Calculated properties

formula  system  method  theoretical band gap of the thin slab before the reaction step, including surface states [eV]  energy of the highest occupied state of the initial slab, referenced to vacuum [eV]  slab LUMO energy vs. vacuum before the reaction step [eV]  theoretical E_g of the thin slab at the TS, surface states included [eV]  theoretical thin-slab energy gap with the products still on the surface, taking surface states into account [eV]
α-cristobalite SiO2(101) surface with 4.9 Si-H groups per nm²  etch step (*O)3SiH + H2O(g) → (*O)2SiH(OH) + *OH (H2O breaking the Si-O back bond), simulation cell of 1.63 nm²  HSE06-D3(BJ)//r²SCAN+rVV10  8.43  -8.94  -0.51  7.24  7.57